Calculated properties

Compound; Space group; Case; Functional; Remark; Result; lab value
intermetallic HfIrCu4; F-43m, No. 216; -; DFT (LDA); -; near-Fermi-level density of states (DOS, window half-width ≈ 0.4 eV) 0.609 states/eV per atom; -
HfPtSe2Te2; P-3m1; I substituting for Te, 1 in 8; r2SCAN+rVV10; -; near-Fermi-level density of states (DOS, window half-width ≈ 0.4 eV) 0.294 states/eV per atom; -
MgPd14In; P4/mmm; neutral O interstitial, 32-atom cell; GAM; -; near-Fermi-level density of states (DOS, window half-width ≈ 0.4 eV) 1.207 states/eV per atom; -
Ti2WMoTe8 (titanium tungsten molybdenum telluride); P-6m2, No. 187; -; r2SCAN-L; -; near-Fermi-level density of states (DOS, window half-width ≈ 0.4 eV) 0.384 states/eV per atom; -
intermetallic Ti2Sn; P63/mmc, No. 194; -; DFT-HSE06; -; near-Fermi-level density of states (DOS, window half-width ≈ 0.4 eV) 0.441 states/eV per atom; -
ZrPd8; Immm; -; HSE12s; -; near-Fermi-level density of states (DOS, window half-width ≈ 0.4 eV) 0.559 states/eV per atom; -
intermetallic VWIr2; P4/mmm, No. 123; neutral Ir vacancy, 32-atom supercell; DFT-r2SCAN; -; near-Fermi-level density of states (DOS, window half-width ≈ 0.4 eV) 0.740 states/eV per atom; -
NbNi2Al; P63/mmc; Cd substituting for Al, 1 in 8; DFT (LDA); doubtful: the average over energy may be far from the value at the Fermi level itself, and can even change the other way; near-Fermi-level density of states (DOS, window half-width ≈ 0.4 eV) 0.602 states/eV per atom; -
ScMnRuSi2 (scandium manganese ruthenium silicide); I-4m2, No. 119; -; optB88-vdW; -; "near-Fermi-level density of states (DOS, window half-width ≈ 0.4 eV) 0.548 states/eV per atom; spin polarisation of the electronic states near the Fermi level -5.82 %; largest local magnetic moment (spin contribution) 2.522 Bohr magnetons"; -
Hf2TaGe2 (hafnium tantalum germanide); P4/mbm, No. 127; neutral Ta vacancy, 30-atom supercell; BLYP; -; near-Fermi-level density of states (DOS, window half-width ≈ 0.4 eV) 0.487 states/eV per atom; -
Sr2Cu3InSn4; C222; Y substituting for Sr, 1 in 6; optB88-vdW; -; near-Fermi-level density of states (DOS, window half-width ≈ 0.4 eV) 0.308 states/eV per atom; -
intermetallic V2RhGa; I4/mmm, No. 139; -; vdW-DF-C09; -; near-Fermi-level density of states (DOS, window half-width ≈ 0.4 eV) 0.775 states/eV per atom; -
PdAl; P213; Ge substituting for Al, 1 in 16; DFT (LDA); -; near-Fermi-level density of states (DOS, window half-width ≈ 0.4 eV) 0.223 states/eV per atom; -
In4SbTe3; I4/mmm, No. 139; -; v2-sregTM; -; near-Fermi-level density of states (DOS, window half-width ≈ 0.4 eV) 0.356 states/eV per atom; -
Ta7NbC8; R-3m; Cl substituting for C (site 1 of 4), 4.17% Cl; r2SCAN-L; -; near-Fermi-level density of states (DOS, window half-width ≈ 0.4 eV) 0.322 states/eV per atom; -
Ag2CuSnSe4; I-4; neutral Ag interstitial, 32-atom cell; r2SCAN+SOC; -; near-Fermi-level density of states (DOS, window half-width ≈ 0.4 eV) 0.478 states/eV per atom; -
Fe6BGe2; P-62m, No. 189; neutral Ge vacancy, 27-atom supercell; DFT-r2SCAN; -; "near-Fermi-level density of states (DOS, window half-width ≈ 0.4 eV) 0.524 states/eV per atom; spin polarisation of the electronic states near the Fermi level -57.15 %; total spin magnetic moment of the cell 42.74 Bohr magnetons; largest local magnetic moment (spin contribution) 2.684 Bohr magnetons"; -
Zr5Si3; Fmmm; Ge substituting for Si (9-fold site), 1 in 12; DFT-r2SCAN; -; near-Fermi-level density of states (DOS, window half-width ≈ 0.4 eV) 0.889 states/eV per atom; -
Ta3B4 (tantalum boride); Immm, No. 71; Pb dopant on a Ta site (7-fold site), 1 out of 15; HSEsol; -; near-Fermi-level density of states (DOS, window half-width ≈ 0.4 eV) 0.229 states/eV per atom; -
intermetallic MnAl; P4/mmm, No. 123; -; DFT-PBEsol; -; "near-Fermi-level density of states (DOS, window half-width ≈ 0.4 eV) 0.595 states/eV per atom; spin polarisation of the electronic states near the Fermi level -39.59 %; largest local magnetic moment (spin contribution) 2.317 Bohr magnetons"; MnAl (τ, P4/mmm): ordered moment = 1.94 μB (for Mn)
intermetallic Au2Ag2GaSn7; Cm, No. 8; two solute atoms near each other; DFT-PBEsol; -; near-Fermi-level density of states (DOS, window half-width ≈ 0.4 eV) 0.426 states/eV per atom; -
intermetallic Mg14YSn; P-6m2, No. 187; neutral Y antisite on the Mg site (next to 10 Mg and 2 Y), 32-atom supercell; rMS-RPBEl; -; near-Fermi-level density of states (DOS, window half-width ≈ 0.4 eV) 0.544 states/eV per atom; -
Sr2Pt3PdSi4; P-4m2; -; DFT-r2SCAN; -; near-Fermi-level density of states (DOS, window half-width ≈ 0.4 eV) 0.436 states/eV per atom; -
Hf2TaSSe5; -; neutral S antisite on the Se site (site 2 of 5) in a sheet, 27-atom supercell; BEEF-vdW; doubtful; near-Fermi-level density of states (DOS, window half-width ≈ 0.4 eV) 0.395 states/eV per atom; -